Computed values

r²SCAN+rVV10 gives MgCdSe2 [#8] a bulk elastic modulus of 52 GPa.
r²SCAN+U+rVV10 gives molybdenum oxytrifluoride (MoOF3) [#8] a bulk elastic modulus of 57 GPa.
DFT (r2SCAN) predicts that Sc2RhPdGa4 [#38] has a bulk elastic modulus of 122 GPa.
DFT (r2SCAN) gives Rb4PtSi2O7 [#2] a bulk elastic modulus of 37 GPa.